Simulation summary

[r²SCAN] Ga1 Sb1 (F-43m), interstitial fluorine at the 30° Shockley partial with an antimony core, Burgers vector 1/6⟨112⟩, line along ⟨110⟩, glide plane (111), core structure: glide set, with its core atoms paired along the line, one defect per 17.3 Å of line: distance between F and its closest neighboring atom at the core, charge -1 = 1.87 Å, Löwdin charge on F at the dislocation core in charge state -1 = -0.54 e, distance from the dislocation core center to the most stable site, q = -1 = 0.3 Å, ΔV/V (Voronoi) of its most favorable site in the clean core (q = -1) = 5.7 %